Calculations on AgCuNiSn (Pm) with DFT (PBEsol) yield a D(E) averaged from about 0.4 eV below to about 0.4 eV above EF of 0.444 states/eV per atom. Calculations on tetragonal CuAgIn₅Sn (P4mm, No. 99) (1/1 superlattice) with DFT (r2SCAN) yield a D(E) averaged from about 0.4 eV below to about 0.4 eV above EF of 0.367 states/eV per atom. With DFT (PBEsol), we obtain for hexagonal WMoN₂ (P6₃/mmc, No. 194) a D(E) averaged from about 0.4 eV below to about 0.4 eV above EF of 0.364 states/eV per atom. With DFT (PBE), we obtain for trigonal Co₃Ni₃N₂ (P312, No. 149) (2/2 superlattice) a D(E) averaged from about 0.4 eV below to about 0.4 eV above EF of 0.969 states/eV per atom, a degree of spin polarisation around EF of -30.78 % and a max. atomic spin moment ms of 0.859 Bohr magnetons. With DFT (PBE), we obtain for HfTiPdZn (P4mm) (1 + 1 superlattice) a D(E) averaged from about 0.4 eV below to about 0.4 eV above EF of 0.927 states/eV per atom. Calculations on orthorhombic MoWGe₂Si₂ (Cmmm, No. 65) (1/1 superlattice) with rSCAN yield a D(E) averaged from about 0.4 eV below to about 0.4 eV above EF of 0.156 states/eV per atom. Calculations on monoclinic FeCoSb₂PS (Pm, No. 6) (2/2 superlattice) with DFT (PBEsol) yield a D(E) averaged from about 0.4 eV below to about 0.4 eV above EF of 0.417 states/eV per atom, a degree of spin polarisation around EF of -18.30 % and a max. atomic spin moment ms of 0.804 Bohr magnetons. Calculations on Ti2TaNbRu4 (P4/mmm) (2 + 2 superlattice) with DFT (PBEsol) yield a D(E) averaged from about 0.4 eV below to about 0.4 eV above EF of 0.716 states/eV per atom. With DFT (PBEsol), we obtain for orthorhombic HfTiTa₂N₄ (Pmm2, No. 25) (2/2 superlattice) a D(E) averaged from about 0.4 eV below to about 0.4 eV above EF of 0.388 states/eV per atom. With DFT (PBEsol), we obtain for trigonal AgPd (P3m1, No. 156) (2/2 superlattice) (remark: doubtful) a D(E) averaged from about 0.4 eV below to about 0.4 eV above EF of 0.727 states/eV per atom. With r2SCAN+D3(BJ), we obtain for alpha-WSi₂ a D(E) averaged from about 0.4 eV below to about 0.4 eV above EF of 0.093 states/eV per atom. Calculations on TiSeS (P-3m1) (4 + 4 superlattice) with DFT (LDA) (remark: doubtful) yield a D(E) averaged from about 0.4 eV below to about 0.4 eV above EF of 0.296 states/eV per atom. With DFT (PBEsol), we obtain for trigonal Nb₂TiMoN₄ (P3̄m1, No. 164) (2/2 superlattice) a D(E) averaged from about 0.4 eV below to about 0.4 eV above EF of 0.480 states/eV per atom. With DFT (r2SCAN), we obtain for Be2YNbSiGe (P-3m1) (2 + 2 superlattice) a D(E) averaged from about 0.4 eV below to about 0.4 eV above EF of 0.218 states/eV per atom. With DFT (LDA), we obtain for Cu4CoNiSn2 (C2/m) (2 + 2 superlattice) a D(E) averaged from about 0.4 eV below to about 0.4 eV above EF of 0.561 states/eV per atom. Calculations on tetragonal Ba₂TaSnO₆ (P4/mmm, No. 123) (1/1 superlattice) with DFT (PBE) (remark: doubtful) yield a D(E) averaged from about 0.4 eV below to about 0.4 eV above EF of 0.131 states/eV per atom.